Computed values

the vanadium oxide V5O12 [P2_1/c, #14] was studied in r2SCAN+U shifted to the HSE06 gap, where its calculated onset above band gap equals 0.05 eV, its onset of direct absorption at 10 per μm equals 2.25 eV, its direct absorption at 589 nm equals 8.1 per μm and its efficiency of an ideal solar cell 0.5 μm thick by direct absorption equals 20.4 %.

Nb6RuIn [Pm-3] was studied in DFT (r2SCAN), where its nearest neighbours (Nb–Nb) equals 2.52 Å, its nearest neighbours (Nb–Ru) equals 2.90 Å and its nearest neighbours (Nb–In) equals 2.94 Å.

the Ag-Zn-Bi compound Ag6Zn6Bi [Immm, #71] was studied in DFT (r2SCAN), where its formation energy equals -0.01 eV per atom.

RbLaBe2F8 [R-3] was studied in DFT (r2SCAN), where its distance to the next conduction band equals 0.08 eV, its hole mass equals 13 m_e, its hole density of states mass equals 16 m_e, its effective density of valence states at 300 K equals 1.5e+21 per cm³ and its distance to the next valence band equals 0.00 eV.

InCrSbF6 [P1] was studied in r2SCAN+U+rVV10, where its mean Bader charge (In) equals 0.96 e, its mean Bader charge (Cr) equals 1.56 e, its mean Bader charge (Sb) equals 2.22 e and its mean Bader charge (F) equals -0.79 e.

ordered Sn0.25Ge0.5Si0.25 [I-42d, #122] was studied in DFT (r2SCAN), where its electrons per atom (filled shells, Ge 4p) equals 2.8, its band centre from the valence band top (filled shells, Ge 4p) equals -3.47 eV, its electrons per atom (filled shells, Si 3p) equals 2.6 and its band centre from the valence band top (filled shells, Si 3p) equals -4.06 eV.

Er3CuSiS7 [P63] was studied in hybrid DFT (HSE06) (remark: 4f levels left out), where its calculated least direct gap equals 3.09 eV.

Within DFT (r2SCAN), the Mg-Ga compound Mg13Ga2 [P-1, #2] is found to have an electrons per atom (filled shells, Ga 4s) of 1.7, a band centre from the Fermi level (filled shells, Ga 4s) of -6.43 eV, an electrons per atom (filled shells, Ga 4p) of 3.8 and a band centre from the Fermi level (filled shells, Ga 4p) of -2.63 eV.

Zr2NbAu [P4/mmm] was studied in DFT (r2SCAN), where its absorption of a small sphere in water (400 to 700 nm) equals 16 μm²/μm³ and its absorption of a small sphere in water (700 to 1350 nm) equals 4.6 μm²/μm³.

Within DFT (r2SCAN), the barium silver oxide BaAg2O4 [I4_1/a, #88] is found to have a mean Bader basin volume (Ag) of 14.9 Å³, a mean Bader basin volume (Ba) of 23.2 Å³ and a mean Bader basin volume (O) of 13.2 Å³.

the francium platinum sulfide FrPt2S3 [R-3m, #166] was studied in r2SCAN+rVV10, where its formation energy equals -0.80 eV per atom.

Within r2SCAN+rVV10, AsCl2S4Tl5 [Amm2, #38] is found to have a mean electron effective mass of 0.41 electron masses.